Computed values

* Zr2TiGeO8 (space group C2/m, monoclinic), neutral missing O atom (next to 1 Ge and 2 Zr), 36-atom supercell, elemental reference states: GGA-PBEsol ΔE_f 4.11 eV
* Nb6WRh (space group I4/mmm, tetragonal), neutral Rh on the Nb site (8-fold site), 32-atom supercell, elemental reference states: BEEF-vdW (remark: doubtful: it includes the strain energy of another functional's geometry) ΔE_f -0.59 eV